Calculated properties

diffusion of the pair of substitutional Ta and a vacancy on Al sites along the Σ3 (111)[1-10] symmetric tilt grain boundary in CsCl-type IrAl / RPBE (remark: not checked against measurements) / defect formation energy at the boundary minus that of the same defect in bulk IrAl -0.28 eV